Computed values

tribarium diarsenate in R-3m; r²SCAN; dE_g/dT near 300 K (fixed lattice, r2SCAN phonons) -1.772 meV/K
Cd₂Nd₂Ba₂H in I4/mmm; r2SCAN+rVV10 (remark: 4f moments left out); magnetic moment per atom 0.00 μ_B/atom